Simulation summary

| crystal | case | theory | result |
|---|---|---|---|
| gaseous Si(NEt2)(OMe)3 | - | PBE0-D3(BJ) | Si-N internuclear separation (center-ligand) 1.698 Å; Si-O internuclear separation (center-ligand) 1.636 Å; IAO atomic charge at the Si center 1.73 e; atoms-in-molecules (AIM) charge of the central Si atom 3.24 e |
| reactant complex of the gas-phase reaction Si(CH3)3(N(CH3)2) + Si(OH)(OSiH3)3 → Si(CH3)3(OSi(OSiH3)3) + HN(CH3)2 | singlet; second reactant: a molecular model of a lone silanol; surface modeled: silica | ωB97X-D3(BJ) | length of the Si–N bond that is cleaved in the reaction 1.77 Å; Si-N MBO (bond broken on reaction) 0.91; length of the H–O bond that is cleaved in the reaction 1.00 Å; H-O MBO (bond broken on reaction) 0.86; silicon–oxygen distance for the bond that the reaction forms 3.68 Å; MBO of the Si–O bond that forms in the reaction 0.00 |